Compound	Symmetry	Case	Method	Remark	Result	measured
rock-salt VN	Fm-3m	-	DFT (PBE)	doubtful: it includes the strain energy of another functional's geometry	enthalpy of formation -0.91 eV/atom	formation enthalpy -217.2 kJ/mol (298 K)
NbAu intermetallic	P4/nmm, No. 129	lattice fixed to that of NbW	PW91	-	calculated energy band gap 0.00 eV	-